Simulation summary

LAK predicts that tetragonal SnSc2YC [P4/mmm, tetragonal] (remark: doubtful: it includes the strain energy of another functional's geometry) has an enthalpy of formation of -0.74 eV atom⁻¹.

PET-OMat-S (machine-learned potential) gives tetragonal ZnPt3Sr2Sb4 [P-4m2, tetragonal] an enthalpy of formation of -0.70 eV atom⁻¹.

DFT-r2SCAN gives triclinic AlInCu2S2Se2 [P1, triclinic] an enthalpy of formation of -0.73 eV atom⁻¹.

PET-OMAD-S (machine-learned potential) gives monoclinic ordered Ga0.4Al0.6P [Cm, monoclinic] an enthalpy of formation of -0.50 eV atom⁻¹.

WC gives monoclinic Pb3Sc6Cd2Mg [C2/m, monoclinic] (remark: doubtful: it includes the strain energy of another functional's geometry) an enthalpy of formation of -0.37 eV atom⁻¹.

PET-OMat-S (machine-learned potential) gives tetragonal AuNi5 [P4/mmm, tetragonal] an enthalpy of formation of 0.08 eV atom⁻¹.

RPA@PBEsol gives hexagonal Mn2Ge [P63/mmc, hexagonal] (spins ferromagnetic) (remark: doubtful: it includes the strain energy of another functional's geometry) an enthalpy of formation of -0.05 eV atom⁻¹.

DFT-r2SCAN gives Lu3MnFeSb3O14 [R-3m] (remark: not the ground state) an enthalpy of formation of -2.45 eV atom⁻¹.

PBE+U predicts that triclinic Co2CdMg2O5 [P1, triclinic] has an enthalpy of formation of -1.95 eV atom⁻¹.

vdW-DF-cx gives tetragonal RuOs3Ta12 [I4/mmm, tetragonal] (remark: doubtful: it includes the strain energy of another functional's geometry) an enthalpy of formation of -0.27 eV atom⁻¹.

DFT-HSE06 predicts that tetragonal In2Pt12ZrHf [I4/mmm, tetragonal] has an enthalpy of formation of -0.93 eV atom⁻¹.

DFT-r2SCAN gives trigonal Ni2Pt7 [P-31m, trigonal] (spins ferromagnetic) (remark: doubtful: it includes the strain energy of another functional's geometry) an enthalpy of formation of -0.08 eV atom⁻¹.

SevenNet-0 (machine-learned potential) predicts that monoclinic WSr3S6 [C2/m, monoclinic] has an enthalpy of formation of -1.33 eV atom⁻¹.

DFT-PBEsol predicts that Cd2HgS3 [Imm2] has an enthalpy of formation of -0.47 eV atom⁻¹.

DFT-PBEsol predicts that rhombohedral In6C3N2 [R-3m, rhombohedral] has an enthalpy of formation of 0.66 eV atom⁻¹.

OFR2 predicts that cubic manganese monosilicide [Pm-3m, cubic] has an enthalpy of formation of -0.29 eV atom⁻¹. When MnSi (P213) is measured, the formation enthalpy is -14.48 kcal/mol (298 K).

DFT-HSE06 predicts that rhombohedral cadmium hafnate [R-3, rhombohedral] has an enthalpy of formation of -2.67 eV atom⁻¹.

DFT-PBEsol predicts that orthorhombic SnPd2 [Cmc21, orthorhombic] has an enthalpy of formation of -0.52 eV atom⁻¹.

DFT (LDA) predicts that triclinic CaAsP2 [P-1, triclinic] (remark: doubtful: it includes the strain energy of another functional's geometry) has an enthalpy of formation of -0.60 eV atom⁻¹.

PET-MAD-S 1.6 (machine-learned potential) predicts that La2CuAu3Pb4 [P-4m2] has an enthalpy of formation of -0.38 eV atom⁻¹.

r2SCAN+SOC predicts that Zr6CSb [R-3] (remark: doubtful: it includes the strain energy of another functional's geometry) has an enthalpy of formation of -0.49 eV atom⁻¹.

MACE-MPA-0 (machine-learned potential) predicts that tetragonal CuNpSbO [P4/nmm, tetragonal] has an enthalpy of formation of -1.37 eV atom⁻¹.

DFT-HSE06 predicts that orthorhombic TaBaNO2 [Imma, orthorhombic] has an enthalpy of formation of -2.50 eV atom⁻¹.

DFT-r2SCAN predicts that Ag2Sc2Te3Se [Pc] has an enthalpy of formation of -0.88 eV atom⁻¹.

LAK gives monoclinic C6H8Cl2N2Ni [P2/c, monoclinic] (remark: doubtful: it includes the strain energy of another functional's geometry) an enthalpy of formation of -0.34 eV atom⁻¹.

DFT-PBEsol predicts that monoclinic Zn3Cd3S2Te4 [Pm, monoclinic] has an enthalpy of formation of -0.43 eV atom⁻¹.

DFT-PBEsol predicts that orthorhombic Ga5In3Sb5As3 [Pmm2, orthorhombic] has an enthalpy of formation of -0.13 eV atom⁻¹.

PET-MAD-S 1.6+D3(BJ) (machine-learned potential) predicts that trigonal Sn6GeSi5 [P3m1, trigonal] has an enthalpy of formation of 0.15 eV atom⁻¹.

DFT-PBEsol gives rhombohedral CoAuS2 [R-3m, rhombohedral] an enthalpy of formation of -0.41 eV atom⁻¹.

MS-B86bl gives Li2MoF6 [P312] an enthalpy of formation of -2.52 eV atom⁻¹.

DFT-PBEsol gives cubic AlAgCoTa [F-43m, cubic] an enthalpy of formation of 0.00 eV atom⁻¹.

vdW-DF3-opt1 predicts that tetragonal Rb2SbSeCl5 [I4mm, tetragonal] has an enthalpy of formation of -1.32 eV atom⁻¹.